Computed values

compound	system	theory	remark	contribution of the assigned motion to the band [%]
β-Si3N4(0001) with 6.0 NH2 and 6.0 NH per nm²	band of the twist of CH2 bonded to C and Si (mixed with the rock of CH3 bonded to C; one mode per cell) at the reacting site after the step N-H* + Si(nPr)(OMe)3 → N-Si(nPr)(OMe)2* + MeOH, 1.5 nm² cell	r2SCAN+rVV10	the product may have lower forms	45
amorphous InGaZnO4 with 6.9 OH/nm²	band of the wag of SiH2 bonded to two O (mixed with the Si-O stretch of OH bonded to Si; one mode per cell) at the reacting site after the step O-SiH3* + H2O → O-SiH2(OH)* + H2 (earlier: SiH3(NiPr2) binds at O-H and loses NiPr2 as HNiPr2), slab model with a cell area of 1.2 nm²	r2SCAN+rVV10	one small patch, and a learned potential made the glass; the product may have lower forms	66
hydroxylated (101) face of α-cristobalite SiO2 with 4.9 OH nm⁻² present as single silanols	band of the rock of CH3 bonded to C (the highest in wavenumber of 3 such; one mode per cell) at the reacting site after the step O-HfCl3* + iPrOH → O-HfCl2(OiPr)* + HCl (earlier: HfCl4 binds at O-H and loses Cl as HCl), slab model with a cell area of 1.6 nm²	r2SCAN+rVV10	the product may have lower forms	72
hydroxylated m-HfO2(001) (7.6 μ-OH per nm²)	band of the bend of OH bonded to two Hf (mixed with the Hf-O stretch of OH bonded to two Hf; the 3rd highest in wavenumber of 3 such; one mode per cell) at the reacting site after the step O-H* + O-MoO2Cl* → (O)2MoO2* + HCl (earlier: MoO2Cl2 binds at O-H and loses Cl as HCl), slab model with a cell area of 1.1 nm²	r2SCAN+rVV10	the product may have lower forms; less sure, as it couples to atoms that were held	31
bare Mo(110)	band of the bend of CH bonded to two C and N (the higher in wavenumber of 2 such; 2 modes per cell) at the reacting site after the step SiH3(NiPr2) → SiH3* + NiPr2*, 1.1 nm² cell	r2SCAN+rVV10	the product may have lower forms	78
Si(110) surface with all other sites capped by H	band of the umbrella of GeH3 bonded to Si (mixed with the umbrella of GeH3 bonded to Ge; one mode per cell) at the reacting site after the step Ge2H6(g) → GeH3* + GeH3* (at two bonded surface atoms (bare Si and bare Ge)), slab model with a cell area of 1.3 nm²	r2SCAN+rVV10	the product may have lower forms	68
clean Ir(111) surface	band of the rock of CH2 bonded to C and Ir (mixed with the rock of CH3 bonded to C; one mode per cell) at the reacting site after the step ZnEt2 → ZnEt* + Et*, slab model with a cell area of 1.0 nm²	r2SCAN+rVV10	noisy force constants; the product may have lower forms	74
clean Cu(111) surface	band of the bend of CH bonded to two C and Ru (mixed with the C-C stretch of CH bonded to two C and Ru; the 3rd highest in wavenumber of 6 such; 2 modes per cell) at the reacting site after the step RuCp2 → Ru(C5H5)* + C5H5*, slab model with a cell area of 0.9 nm²	r2SCAN+rVV10	the product may have lower forms	70
hydroxylated m-ZrO2(-111) (4.5 μ-OH per nm²)	band of the Hf-Cl stretch of Cl bonded to Hf (one mode per cell) at the reacting site before the step O-HfCl3* + H2O → O-HfCl2(OH)* + HCl (earlier: HfCl4 binds at O-H and loses Cl as HCl), slab model with a cell area of 1.3 nm²	r2SCAN+rVV10	less sure, as it couples to atoms that were held	60
clean Ta(110) surface	band of the bend of CH bonded to two C and two Ta (mixed with the skeletal bend at CH bonded to two C and two Ta; the 8th highest in wavenumber of 9 such; one mode per cell) at the reacting site after the step RuCp2 → Ru(C5H5)* + C5H5*, slab model with a cell area of 1.2 nm²	r2SCAN+rVV10	the product may have lower forms	50
OH/H-terminated GaAs(110) (one OH on each surface Ga, one H on each surface As)	band of the rock of CH3 bonded to Si (mixed with the antisymmetric Si-C stretch of CH3 bonded to Si; the 2nd highest in wavenumber of 3 such; 2 modes per cell) at the reacting site after the step O-H* + SiMe3(NMe2) → O-SiMe3* + HNMe2, slab model with a cell area of 1.4 nm²	r2SCAN+rVV10	the product may have lower forms	61
α-Al2O3(0001) (hydroxylated, terminal OH: 5.1 nm⁻², bridging OH: 5.1 nm⁻²)	band of the bend of OH bonded to three Al (mixed with the antisymmetric Al-O stretch of OH bonded to three Al; the lower in wavenumber of 2 such; 7 modes per cell), slab model with a cell area of 1.4 nm²	r2SCAN+rVV10	-	76
TiN(100), clean surface	band of the rock of CH3 bonded to Si (mixed with the antisymmetric Si-C stretch of CH3 bonded to Si; the 2nd highest in wavenumber of 3 such; one mode per cell) at the reacting site after the step SiMe3Cl → SiMe3* + Cl*, slab model with a cell area of 1.2 nm²	r2SCAN+rVV10	the product may have lower forms	49
AlN(10-10), clean surface	band of the antisymmetric deformation of CH3 bonded to N (mixed with the umbrella of CH3 bonded to N; 17 modes per cell) at the reacting site after the step Hf(NMe2)4 → Hf(NMe2)3* + NMe2*, slab model with a cell area of 0.9 nm²	r2SCAN+rVV10	the product may have lower forms	80
p(2×2)-O on Ru(0001) at a quarter monolayer in hcp hollows	band of the skeletal bend at CH bonded to two C and Pt (mixed with the symmetric Pt-C stretch of CH3 bonded to Pt; the higher in wavenumber of 2 such; one mode per cell) at the reacting site after the step Pt(MeCp)Me3 → Pt(MeCp)Me2* + Me*, slab model with a cell area of 1.0 nm²	r2SCAN+rVV10	the product may have lower forms	62
pristine β-Ga2O3(010)	band of the rock of CH3 bonded to Si (the highest in wavenumber of 3 such; 3 modes per cell) at the reacting site after the step SiMe3(NMe2) → SiMe3* + NMe2*, slab model with a cell area of 1.4 nm²	r2SCAN+rVV10	the product may have lower forms	70
clean Rh(111) surface	band of the rock of CH3 bonded to two Rh (the higher in wavenumber of 2 such; one mode per cell) at the reacting site after the step AlMe3 → AlMe2* + Me*, slab model with a cell area of 1.0 nm²	r2SCAN+rVV10	the product may have lower forms	80